## CdInPS (R3m, no. 160)
r²SCAN+rVV10 results
shortest In–P distance: 2.52 angstrom
shortest Cd–P distance: 2.53 angstrom
shortest In–S distance: 2.53 angstrom